Calculated properties

Compound, Space group, Method, Result
BiCdO3, R3, DFT-r2SCAN, degree of elongation of the equilibrium particle shape 1
Ta5Ge3, I4/mcm, DFT-r2SCAN, degree of elongation of the equilibrium particle shape 1.03; equilibrium crystal shape (ECS) flatness 1; largest {hkl} Wulff area fraction 39 %; Wulff-shape surface energy Σγ_hkl A_hkl/ΣA_hkl 2.074 J m⁻²; E_f of a 5 nm nanoparticle -0.149 eV atom⁻¹; sphericity (Wulff construction) 0.95